Simulation summary

According to r²SCAN, the arsenic dangling bond (backed by two gallium atoms and one indium atom) with added hydrogen near the interface of In0.5Ga0.5As(110) with Al2O3 (0.6 Å deep in In0.5Ga0.5As, from interface 1 at its top (110) face bordering Al2O3) (remark: one site in one model; one charge is only metastable; a lower structure may be missing; includes a wider rearrangement of the stack; the carrier is trapped on other atoms nearby; the same calculation in HSE06 missed its lab check) has a trap energy ET − EV for the +2/+1 transition, with respect to the In0.5Ga0.5As valence band of -0.45 eV.